DFT results

Q: What does GGA-PBEsol give for ordered TiSi₀.₅Ge₀.₅(010) (space group P6̄m2) (3.5-Å-thick slab)?
A: The surface energy is 1.61 J m-2.

Q: What does GGA-PBE give for AgCdSb(110) (space group F4̄3m) (6.9-Å-thick slab) (remark: doubtful: it includes the strain energy of another functional's geometry)?
A: The surface energy is 0.47 J m-2.

Task: estimate the DFT-LDA result for ScAlO₃(112̄0) (space group R3c) (7.6-Å-thick slab) (remark: doubtful: it includes the strain energy of another functional's geometry).
Answer: surface energy 1.88 J m-2

Task: estimate the r2SCAN+D4 result for the (110) surface of chalcopyrite AgGaS2 (space group I-42d) (10.2 Å film).
Answer: surface energy 0.58 J m-2